DFT results

Formula & Space group & System & Theory & Remark & Result & experiment \\
\hline
In₃RhIrTi₃ & P3 & Pt-for-Rh substitution, substituted fraction x = 1/6 & PBEsol & - & substitution energy -0.34 eV & - \\
Tl₂SeI₄ & I4/mmm & - & PET-MAD-S 1.6 (machine-learned potential) & without LO-TO splitting & highest optical phonon frequency at Γ 141 1/cm & - \\
Sn₃AuSr₃ & P1̄ & neutral missing Sn atom (next to 1 Au and 1 Sn), 28-atom host supercell, chemical potentials taken from the elemental phases & MACE-MPA-0 (machine-learned potential) & - & E_f 1.65 eV & - \\
copper germanium sulfide (Cu₂GeS₃) & Imm2 & - & rev-vdW-DF2 & - & electronic DOS in a window of about ±0.4 eV centered on the Fermi energy 0.132 states/eV per atom & - \\
InMn & P4/mmm & - & HSE06 & - & calculated E_gap 0.00 eV & - \\
hafnium trisulfide (HfS₃) & P2₁/m & Rh-for-Hf substitution, substituted fraction x = 1/8 & r²SCAN+D3(BJ) & - & total spin magnetic moment of the cell 1 μB; maximum site-projected spin moment 0.136 μB & - \\
NiDySb₂ & P4/nmm & - & PBEsol & - & electronic DOS in a window of about ±0.4 eV centered on the Fermi energy 1.567 states/eV per atom; degree of spin polarisation around E_F -64.50 %; maximum site-projected spin moment 4.682 μB & - \\
ZrSe₂I₂ & - & As-for-Se substitution (site 1 of 2) in a sheet, substituted fraction x = 1/12 & WC & - & EA 4.98 eV & - \\
CaRb₂H₄ & I4/mmm & - & revM06 & - & calculated E_gap 6.05 eV & - \\
Al₂EuGe₂ & P3̄m1 & (112̄0) facet, 6.3 Å thick layer & HSE12 & - & calculated E_gap 0.00 eV & - \\
Pt₄Sr₂Si₃ & I4̄m2 & (100) facet, 4.1 Å thick layer & r²SCAN+D3(BJ)-ATM & - & calculated E_gap 0.00 eV & - \\
CaPb3Cu4As4F4 & I4mm & - & PBEsol & - & electronic DOS in a window of about ±0.4 eV centered on the Fermi energy 0.348 states/eV per atom; maximum zone-centre vibrational frequency of the computational cell 356.0 1/cm; formation energy referenced to the P4/nmm phases of CaCuAsF and PbCuAsF -3.086 meV atom⁻¹ & - \\
cubic perovskite BaMoO3 & Pm-3m & K substituting for Ba, 1 in 8 & PBEsol & doubtful & electronic DOS in a window of about ±0.4 eV centered on the Fermi energy 0.350 states/eV per atom & - \\
Si₅C & Cm & Al-for-Si substitution (site 3 of 10), substituted fraction x = 1/30 & N12 & - & substitution energy 0.19 eV & - \\
HgS & P42/mnm & (001) surface, 12.5 Å film & HSE06 & - & calculated smallest valence-to-conduction band gap at the same k-point 1.327 eV & bulk HgS (P3121): band gap = 2.1 eV (red form) \\
Al₂Ag₄Mg & R3̄m & (0001) facet, 6.9 Å thick layer & WC & doubtful & work function φ 3.80 eV & - \\